Calculated properties

Formula & Space group & Theory & Density of states within about 0.2 eV of the Fermi level [states/eV per atom] \\
\hline
Zr2GaS4 & P2/m & optB86b-vdW & 0.336 \\